P6/mmm NdGa2(0001) on F-43m GaP(110)
functional: r²SCAN+rVV10
minimum atom–atom distance between film and substrate: 2.67 Å
interface dipole potential step ΔV: -2.02 eV

Pmn21 Cu2HgSiSe4(110) on I41/amd TbAsO4(110)
functional: r²SCAN+rVV10 with HSE06 band edges
remark: 4f levels left out
Ev(Cu2HgSiSe4) - Ev(TbAsO4): 3.52 eV
Ec(Cu2HgSiSe4) - Ec(TbAsO4): -1.44 eV

the interface of TiN(111) on 4H-SiC(0001)
functional: r2SCAN
remark: the cell has a built-in field; an idealized interface; this method failed its lab check on Si and Ge
n-type Schottky barrier height: 1.69 eV
φB,p: 0.91 eV

amorphous HfO2 with a Mg3Nb overlayer
functional: r2SCAN
remark: a learned potential made the glass; this method failed a lab check: effective work function on HfO₂
EWF: 3.295 eV